DFT results

Q: What does rVV10 give for tetragonal TlIn₃F₄ [I4mm] (remark: doubtful: the cell and its end members may not have kept one structure)?
A: The energy relative to the composition-weighted average of TlF and InF in their P4/nmm forms is -4.529 meV/atom.